Task: estimate the rev-vdW-DF2//r²SCAN+rVV10 result for triisobutylaluminium adsorbed on model SiOCH: methylated a-SiO2, 2.8 Si-CH3 nm⁻², 1.4 OH nm⁻² (supercell area of 1.45 nm²) (remark: not checked against measurements; crowded by its periodic images; one patch of a glass that a learned potential made; the slab may have a lower form).
Answer: E_ads of the molecule (negative = bound) -1.16 eV

Q: What does rev-vdW-DF2//r²SCAN+rVV10 give for HfCl4 adsorbed on a full inhibitor layer of acetic acid (bound by AcOH → C2H3O2* + ½ H2; 7.6 per nm²) on clean (0001) surface of ruthenium (supercell area of 1.57 nm²) (remark: not checked against measurements)?
A: The E_ads of the molecule (negative = bound) is -0.31 eV.

Task: estimate the ωB97M-V//r²SCAN+rVV10 result for tetrakis(dimethylamido)hafnium adsorbed on a full inhibitor layer of trimethoxy(propyl)silane (bound by Si(nPr)(OMe)3 + H* → SiC5H13O2* + CH4O; 2.5 per nm²) on amorphous HfO2 with 6.7 OH per nm² (1.19 nm² cell) (remark: not checked against measurements; one patch of a glass that a learned potential made).
Answer: E_ads of the molecule (negative = bound) -0.78 eV

Q: What does optB88-vdW//r²SCAN+rVV10 give for bis(tert-butylimido)bis(dimethylamido)molybdenum adsorbed on a full inhibitor layer of trimethoxy(propyl)silane (bound by Si(nPr)(OMe)3 → SiC5H13O2* + CH2O* + ½ H2; 2.0 per nm²), less one molecule per cell, on clean (110) surface of molybdenum (supercell area of 1.54 nm²) (remark: not checked against measurements; it binds more strongly between the inhibitors)?
A: The E_ads of the molecule (negative = bound) is -1.45 eV.

Task: estimate the rev-vdW-DF2//r²SCAN+rVV10 result for tetrakis(dimethylamido)hafnium adsorbed on a full inhibitor layer of chlorotrimethylsilane (bound by SiMe3Cl → SiC3H9* + Cl*; 2.0 per nm²) on clean (110) surface of tungsten (supercell area of 1.48 nm²) (remark: not checked against measurements; the inhibitors move aside, over an unknown barrier).
Answer: E_ads of the molecule (negative = bound) -0.83 eV

Q: What does optB88-vdW//r²SCAN+rVV10 give for aniline adsorbed on amorphous Si3N4 with 4.3 F and 4.3 NH per nm² (1.16 nm² cell) (remark: not checked against measurements; one patch of a glass that a learned potential made; the slab has a lower form)?
A: The E_ads of the molecule (negative = bound) is -0.98 eV.

Q: What does optB88-vdW//r²SCAN+rVV10 give for MoCl5 adsorbed on a full inhibitor layer of benzenethiol (bound by PhSH → C6H5S* + ½ H2; 2.8 per nm²), less one molecule per cell, on bare (100) face of TiN (supercell area of 1.78 nm²) (remark: not checked against measurements; the inhibitors move aside, over an unknown barrier)?
A: The E_ads of the molecule (negative = bound) is -4.98 eV.

Q: What does r²SCAN+rVV10 give for MoO2Cl2 adsorbed on a full inhibitor layer of ethanol (bound by EtOH + OH* → C2H5O* + H2O; 5.4 per nm²) on amorphous Al2O3 with 7.2×10¹⁴ OH/cm² (supercell area of 1.11 nm²) (remark: not checked against measurements; one patch of a glass that a learned potential made; the slab has a lower form)?
A: The E_ads of the molecule (negative = bound) is -0.90 eV.